{"formula": "GeS2", "sg": "P42/mnm, no. 136", "case": "same cell size and shape as SnS2", "xc": "r2SCAN", "DOS within ~0.2 eV of E_F [states/eV per atom]": 0.253}